Calculated properties

Compound; Symmetry; Functional; Result
LaAg3; Cmcm, #63; DFT-r2SCAN; "Fermi-level DOS projected onto La 5d orbitals (per eV per La atom) 1.02; Fermi-level DOS projected onto La 4f orbitals (per eV per La atom) 0.13; Fermi-level DOS projected onto Ag 4d orbitals (per eV per Ag atom) 0.033"
Hf6FeGe2; P-62m; DFT-r2SCAN; "Fermi-level DOS projected onto Hf 5d orbitals (per eV per Hf atom) 0.88; Fermi-level DOS projected onto Fe 3d orbitals (per eV per Fe atom) 0.97; Fermi-level DOS projected onto Ge 4s orbitals (per eV per Ge atom) 0.010; Fermi-level DOS projected onto Ge 4p orbitals (per eV per Ge atom) 0.14"
Fe3Ni3Pt2; Pmmm; DFT-r2SCAN; "Fermi-level DOS projected onto Fe 3d orbitals (per eV per Fe atom) 0.44; Fermi-level DOS projected onto Ni 3d orbitals (per eV per Ni atom) 0.41; Fermi-level DOS projected onto Pt 5d orbitals (per eV per Pt atom) 0.17"
Pu3Au4Zn2; C2/m, #12; DFT-r2SCAN; "Fermi-level DOS projected onto Pu 6d orbitals (per eV per Pu atom) 0.61; Fermi-level DOS projected onto Pu 5f orbitals (per eV per Pu atom) 0.99; Fermi-level DOS projected onto Au 5d orbitals (per eV per Au atom) 0.051; Fermi-level DOS projected onto Zn 3d orbitals (per eV per Zn atom) 0.005"